Simulation summary

[PET-OMat-S (machine-learned potential)] PtB in Cmcm, #63, on the lattice of NiB: lowest zone-centre optic mode frequency (negative when imaginary) = 166.0 1/cm